* amorphous Ga39Sn34Zn27 oxide: r²SCAN (remark: a learned potential made the glass) static dielectric constant 13.654
* amorphous Ge11Si5Te68Se16: r²SCAN (remark: a learned potential made the glass) static dielectric constant 22.199
* amorphous Zr76Ga17Nb7 oxide: r²SCAN (remark: a learned potential made the glass) static dielectric constant 21.608
* amorphous Sn55In24Hf14Zn7 oxide: r²SCAN (remark: a learned potential made the glass) static dielectric constant 14.474
* non-crystalline Ta0.81Pb0.19O2.21: r²SCAN (remark: a learned potential made the glass) static dielectric constant 20.667
* amorphous Si61B39 oxide: r²SCAN (remark: a learned potential made the glass) static dielectric constant 3.746
* non-crystalline In0.69Zn0.31Ox: r²SCAN (remark: a learned potential made the glass) static dielectric constant 15.511
* non-crystalline zirconium hafnium oxynitride (Hf/(Zr+Hf) = 0.43, N/(N+O) = 0.35): r²SCAN (remark: a learned potential made the glass) static dielectric constant 26.412
* amorphous Si71H20O9 at 2.176 g/cm³: r²SCAN (remark: a learned potential made the glass) static dielectric constant 11.776
* non-crystalline Si0.67Al0.21Ge0.12O1.9: r²SCAN (remark: a learned potential made the glass) static dielectric constant 4.554
* non-crystalline As0.05Te0.58S0.37: r2SCAN+rVV10 (remark: a learned potential made the glass) static dielectric constant 27.3
* amorphous Si52Ba30B18 oxide: r²SCAN (remark: a learned potential made the glass) static dielectric constant 7.386
* non-crystalline Si0.53Mg0.28K0.13Zn0.06O1.47: r²SCAN (remark: a learned potential made the glass) static dielectric constant 7.265
* non-crystalline Al0.63Zr0.37O1.69: r²SCAN (remark: a learned potential made the glass) static dielectric constant 14.033
* amorphous B56Si44 oxide: r²SCAN (remark: a learned potential made the glass) static dielectric constant 3.637
* amorphous Hf61Si23Al16 oxide: r²SCAN (remark: a learned potential made the glass) static dielectric constant 12.742
* non-crystalline Ta0.81Bi0.12Zr0.07O2.34: r²SCAN (remark: a learned potential made the glass) static dielectric constant 21.956
* non-crystalline Hf0.76Ti0.24O2: r²SCAN (remark: a learned potential made the glass) static dielectric constant 20.409
* non-crystalline Al0.69Si0.23La0.08O1.62: r²SCAN (remark: a learned potential made the glass) static dielectric constant 8.565
* non-crystalline Ta0.74Nb0.06Te0.2O2.4: r²SCAN (remark: a learned potential made the glass) static dielectric constant 20.620
* non-crystalline Zn0.42Sn0.32In0.26Ox: r²SCAN (remark: a learned potential made the glass) static dielectric constant 15.021
* non-crystalline Hf0.74Ti0.18Si0.08O2: r²SCAN (remark: a learned potential made the glass) static dielectric constant 16.291
* non-crystalline Ta0.95Zr0.05O2.48: r²SCAN (remark: a learned potential made the glass) static dielectric constant 20.171
* amorphous Hf50Y28Ti14Zr8 oxide: r²SCAN (remark: a learned potential made the glass) static dielectric constant 20.929